Calculated properties

Sc,F-codoped polar orthorhombic HfO2 (Pca2₁) with Sc on 6.25% of cation sites and F on 3.12% of anion sites, stress-free, one quasi-random Hf30Sc2O62F2 cell, single domain, axis 1 the long one and 3 along the polarization as counted from fluorite by LDA (remark: not checked against measurements) → piezoelectric constant e33 -1.37 C/m², piezoelectric constant e31 -1.25 C/m², piezoelectric constant e32 -1.34 C/m², piezoelectric constant e15 -0.18 C/m², piezoelectric constant e24 0.64 C/m²
aluminum and yttrium co-doped monoclinic ZrO2 (P21/c) on 6.25% and 6.25% of cation sites respectively, with 3.12% of O sites vacant for charge compensation, stress-free, one quasi-random Zr28Al2Y2O62 cell by LDA (remark: not checked against measurements) → mean optical permittivity 5.06
isolated antimony adatom on an unsupported 2H-MoSe2 monolayer by HSE06 (remark: not checked against measurements) → formation energy when neutral (from solid Sb) 2.45 eV
amorphous In-Ga-Zn oxide (In:Ga:Zn = 10:1:1), In atom (bonded to 5 O; 2.26 Å from the defect) at an O vacancy holding one H (charge -1; as H on metal; the missing O was bonded to 3 In and 1 Zn; nearest metals In at 1.7 Å, In at 2.0 Å, In at 2.3 Å, In at 3.5 Å and In at 3.9 Å) by r²SCAN (remark: such values missed their lab check, which had only other elements; a learned potential made the glass; it may ionize in a larger cell; metals trap two of the electrons, and in HSE06 such forms are almost never as stable as charge +1) → quadrupole coupling C_Q of ¹¹⁵In 295 MHz, field-gradient asymmetry η 0.29
HF on the (111) surface of molybdenum by rev-vdW-DF2 (remark: this method missed its lab check on binding energies) → harmonic free energy of adsorption at 10 Pa (200 °C) 0.44 eV, harmonic free energy of adsorption at 10 Pa (300 °C) 0.65 eV, harmonic free energy of adsorption at 10 Pa (400 °C) 0.85 eV
gas-phase reaction B(NHMe)3 → B(NHMe)2 + NHMe by a collision-limit estimate on ωB97M(2)//PBE0-D3(BJ) (remark: not checked against measurements) → log10 of an upper bound on the high-pressure rate constant in s⁻¹ (200 °C) -34.8, log10 of an upper bound on the high-pressure rate constant in s⁻¹ (300 °C) -25.3, log10 of an upper bound on the high-pressure rate constant in s⁻¹ (400 °C) -18.6
single K atom on free-standing graphene with a one-ring six-atom hole by RPBE on r2SCAN+rVV10 geometries (remark: the same calculation in r2SCAN+rVV10 missed its lab check) → binding energy (at its deepest site, against the free atom, positive if bound) 2.86 eV, energy relative to the free atom (at the transition state for passing through) -2.67 eV, energy relative to an adatom on the pristine sheet (at its deepest site) -1.98 eV, energy relative to an adatom on the pristine sheet (at the transition state for passing through) -1.79 eV
the gas-phase dissociation Hf(OiPr) → Hf + OiPr by PBE0-D3(BJ)//ωB97X-D3(BJ) (remark: not checked against measurements; an atom's spin-orbit lowering may be too small) → bond dissociation energy at 0 K 5.18 eV
Si3N4 [P63/m], β-Si3N4-type structure, in compression along [0001], other stresses relaxed by r²SCAN → stiffness of the softest long-wavelength acoustic wave (at 10% compressive strain) 19.0 GPa
H_i near the SiO2/Si0.75Ge0.25(001) interface, Si0.75Ge0.25 coherently strained to Si, 0.4 Å into the amorphous SiO2 from interface 1, bonded to 1 Si at charge +1, bonded to 1 Si at charge -1 by HISS (remark: one site in one model; shallow levels aren't counted; includes a wider rearrangement of the stack) → stable charge with the Fermi level at the VBM of Si0.75Ge0.25 1 e, stable charge with the Fermi level at the CBM of Si0.75Ge0.25 -1 e
step from cyclo[C(CH(CH3)2)CHCHC(CH3)(O)CHCH]* and O* (initial state) to cyclo[C(CH(CH3)2)CHCC(CH3)(O)CHCH]* and OH* (final state) on the Ru(10-15) facet by harmonic transition-state theory on optB88-vdW//rev-vdW-DF2 (remark: the same calculation in rev-vdW-DF2 missed its lab check on barriers; a much lower path may exist) → log10 of the forward rate constant in s⁻¹ (200 °C, per site at unit coverages) -5.6, log10 of the forward rate constant in s⁻¹ (300 °C, per site at unit coverages) -2.4, log10 of the forward rate constant in s⁻¹ (400 °C, per site at unit coverages) -0.2, log10 of the backward rate constant in s⁻¹ (300 °C, per site at unit coverages) 0.6
oxygen vacancy complexed with hydrogen in the vicinity of the interface of amorphous Al2O3 with bixbyite-type In2O3(001), 7.3 Å into the bixbyite In2O3 from interface 1 by r²SCAN (remark: one site in one model; the passivant doesn't stay bonded at the defect; its depth differs with its charge; the same calculation in HSE06 missed its lab check) → transition level above valence band of bixbyite In2O3 (+3/+1) 1.55 eV
unsupported (-111) nanosheet comprising 5 cationic layers of m-HfO2 (P21/c), with 4 × (O replaced by 2 F) on each face per 44 Å² cell by r2SCAN+rVV10 (remark: not checked against measurements) → mean bond length of O bound to 3 cations (at the surface) 2.06 Å, mean Bader charge of O bound to 3 cations (at the surface) -1.25 e, mean bond length of O bound to 4 cations (at the surface) 2.19 Å, mean Bader charge of O bound to 4 cations (at the surface) -1.32 e
cubic SrTiO3 [Pm-3m], B on Sr's site by r2SCAN with HSE06 band edges (remark: this method missed its lab check) → highest stable charge 1 e, lowest stable charge 0.00 e
Al_3/α-Al2O3(0001) (clean surface), lowest form found, unreacted with the surface by r2SCAN+rVV10 (remark: this method missed its lab check) → binding energy per atom against isolated adatoms (positive if bound) 0.20 eV, energy to detach one atom as an isolated adatom 0.85 eV, energy per atom relative to the bulk metal 0.65 eV, binding energy per atom against free atoms (positive if bound) 3.09 eV
freestanding (10-10)-oriented film of wurtzite ZnO (P63mc, 6 cation layers thick), 2×1 cell, with 2 × (O replaced by NH) on each face per 34 Å² cell by r2SCAN on r2SCAN+rVV10 geometries (remark: not checked against measurements; unsure, as the film's gap is nearly or fully closed in r2SCAN+rVV10) → surface energy (mean of both faces, relative to the crystal and free NH3 and H2O at 0 K) 1.61 J/m², energy relative to the bulk wurtzite (P63mc) phase and free NH3 and H2O at 0 K 280.9 meV per cation, energy change from the bare film (per O replaced by NH, taking up NH3 and giving off H2O, negative if favorable) 0.514 eV
indium gallium zinc oxide [R3m], P replacing Ga, ordered model, charge +2, no free-carrier scattering, 1e20 defects/cm³ by PBEsol (partly with r2SCAN force constants) + T-matrix and Boltzmann transport (remark: the same calculation in r2SCAN missed its lab check on dopants that give free carriers; the defect's scattering is probably a little low; the real, disordered material conducts heat much less well) → mean phonon-defect scattering rate (0.5 THz) 0.021 ns⁻¹, mean phonon-defect scattering rate (1 THz) 0.26 ns⁻¹, mean phonon-defect scattering rate (1.5 THz) 1.1 ns⁻¹, mean phonon-defect scattering rate (2 THz) 3.8 ns⁻¹, mean phonon-defect scattering rate (3 THz) 33 ns⁻¹, mean phonon-defect scattering rate (4 THz) 56 ns⁻¹
α-cristobalite SiO2(101) with 4.9 single silanols per nm², C atom (in C9H23HfN2O; bonded to 3 H and N; 3.0 Å above the adsorbate-free surface's top heavy atom) of the adsorbed product of the step O-Hf(NEtMe)3* + iPrOH → O-Hf(NEtMe)2(OiPr)* + HNEtMe (earlier: Hf(NEtMe)4 binds at O-H and loses NEtMe as HNEtMe), coverage 0.61 per nm² by PBEsol ΔSCF on r2SCAN+rVV10 geometries (remark: its lab check passed, but had no case like this; the product may have lower forms) → core-level C 1s binding energy (from the vacuum level of the adsorbate-free surface, calibrated to one measured line) 290.97 eV
Hf0.5Zr0.5O2 in the polar orthorhombic Pca2_1 structure with Gd replacing 3.12% and Sc replacing 3.12% of the cations, charge-balanced by vacancies on 1.56% of the O sites, stress-free, one quasi-random Hf15Zr15GdScO63 cell, uniform polarization reversal with the polar and spacer layers swapping roles by r2SCAN+rVV10 (remark: the band's highest image may be no saddle; another path to the same state is lower; 4f levels left out) → volume per cation site (at the transition state) 36.07 Å³, calculated band gap (at the transition state) 3.88 eV
hydrogen–lutetium neutral-atom pair in isolation, lowest electronic state found, classical scattering by the repulsive part of the potential, by centre-of-mass energy by scalar-relativistic MP2 (remark: not checked against measurements) → momentum-transfer cross section (at 100 eV) 1.15 Å², momentum-transfer cross section (at 300 eV) 0.563 Å², momentum-transfer cross section (at 1000 eV) 0.220 Å², momentum-transfer cross section (at 3000 eV) 0.0815 Å²
amorphous indium gallium zinc oxide with an atomic ratio of In:Ga:Zn = 1:3:6, O atom (neighbours Ga at 1.80 Å (which has 4 O), Zn at 1.90 Å (4 O), Zn at 2.13 Å (5 O)), defect-free, quenched sample 2, 1 eV broadening, energy scale calibrated to ZnO's measured peak by r2SCAN with half a core hole (remark: such values missed their lab check; a learned potential made the glass) → onset of the O K-edge absorption (where the cross-section reaches 0.25 Mb) 531.71 eV, centroid of the O K-edge absorption (over 528 to 548 eV) 538.89 eV, peak energy of the O K-edge absorption (1st of 3 peaks) 535.3 eV, peak energy of the O K-edge absorption (2nd of 3 peaks) 538.1 eV, peak energy of the O K-edge absorption (3rd of 3 peaks) 545.1 eV
wurtzite Al0.67Sc0.33N with La on 8.33% of the cation sites, (0001) film at -2% biaxial strain, one quasi-random Al28Sc16La4N48 cell, single domain by r2SCAN+rVV10 → clamped-ion piezoelectric constant e33 -0.68 C/m², internal-strain part of the piezoelectric constant e33 2.62 C/m², clamped-ion elastic constant C33 371 GPa
ditungsten carbide [P-31m], H at an interstitial site, another low site, H next to 6 W and 2 C, 2.10 Å from the nearest ideal W site by r²SCAN (remark: not checked against measurements) → relative energy (above r2SCAN's most stable site, which has H next to 6 W and 2 C; without zero-point energy) 0.07 eV
Ge(110) surface with its remaining dangling bonds terminated by H, reaction CH3* + H* → CH4(g) (recombinative desorption) at two bonded surface atoms (Ge-CH3 and Ge-H), 1.36 nm² cell by HSE06-D3(BJ)//r2SCAN+rVV10 with a ωB97M-V cluster correction (remark: r2SCAN+rVV10 missed its lab check on barriers; a higher saddle may lie on the way; the surface rearranged as it relaxed) → activation barrier 2.84 eV, reverse barrier (from the adsorbed products) 1.96 eV
the reaction CH3C(CH)CH* → CH2C(CH)CH* + H* on Si-terminated hexagonal MoSi2(10-11) by r2SCAN+rVV10//rev-vdW-DF2 (remark: the same calculation in rev-vdW-DF2 missed its lab check) → activation barrier from the adsorbed reactant 1.17 eV
CuAu-ordered Ga0.5Al0.5As [P-4m2], Cr replacing Al, an ordered alloy by HSE06 → distance from the Cr atom to its nearest neighbour, As (charge -2) 2.50 Å, displacement of the Cr atom from the lattice site (charge -2) 0.01 Å
hydroxylated m-ZrO2(-111), bridging OH coverage 4.5 nm⁻², reaction C3H9Si* + H2O → C3H10OSi + H* at a full inhibitor layer of (dimethylamino)trimethylsilane (bound by SiMe3(NMe2) + H* → SiC3H9* + C2H7N; 3.0 per nm²), 1.33 nm² cell by rev-vdW-DF2//r2SCAN+rVV10 (remark: r2SCAN+rVV10 missed its lab check on layers' densities and losses) → reaction energy (from the separated reactants to the adsorbed products) -0.19 eV, reaction energy (from the separated reactants to the separated products) 0.57 eV, desorption energy of the gaseous product 0.76 eV
gaseous tris(tert-butoxy)(hydroxy)silane (Si(OH)(OtBu)3), C atom (bonded to 3 H and C; one of 9 alike), isolated molecule by r2SCAN+rVV10 → bond length C-H 1.09 Å, bond length C-C 1.52 Å
amorphous WO3 with 4.1 OH per nm² (a model of tungsten's native oxide), reaction RuCp2 → C10H9Ru* + H* (by C-H scission; RuCp2 = bis(cyclopentadienyl)ruthenium), 1.46 nm² cell, gas at 10 Pa by transition-state theory on rev-vdW-DF2//r2SCAN+rVV10 (remark: this method missed its lab check on sticking probabilities; one patch of a glass that a learned potential made; the product can fall back, so it assumes a further step that takes 1 s; with estimated vibrations) → log10 of the net rate per site in s⁻¹, ignoring competing reactions (150 °C) -17.2, log10 of the net rate per site in s⁻¹, ignoring competing reactions (250 °C) -16.4, log10 of the net rate per site in s⁻¹, ignoring competing reactions (350 °C) -15.8, log10 of the net rate per site in s⁻¹, ignoring competing reactions (450 °C) -15.4
cuprite cuprous oxide, Zn replacing Cu, in its lowest form at each charge by HSE06 (remark: not checked against measurements) → change in formation energy at a hydrostatic volume change of -1.5% (charge +1, Fermi level at the valence band top) 32 meV, change in formation energy at a hydrostatic volume change of +1.5% (charge +1, Fermi level at the valence band top) -31 meV, change in formation energy at -2% biaxial strain in the (001) plane in the most favourable orientation (charge +1, Fermi level at the valence band top) 68 meV, change in formation energy at +2% biaxial strain in the (001) plane in the most favourable orientation (charge +1, Fermi level at the valence band top) 84 meV, change in formation energy at -1% strain under uniaxial stress along [110] in the most favourable orientation (charge +1, Fermi level at the valence band top) 19 meV, change in formation energy at +1% strain under uniaxial stress along [110] in the most favourable orientation (charge +1, Fermi level at the valence band top) 10 meV
gas-phase electron-impact dissociative ionization SiH3(OAc) + e⁻ → H⁺ + SiH2(OAc) + 2e⁻ by PBE0-D3(BJ)//ωB97X-D3(BJ) (remark: not checked against measurements) → thermochemical threshold energy at 0 K 17.40 eV
polar orthorhombic HfO2 (space group Pca2_1) with 6.25% of the cations replaced by In and 6.25% by Ta, stress-free, one quasi-random Hf28In2Ta2O64 cell by r²SCAN (remark: not checked against measurements) → mean optical permittivity 4.75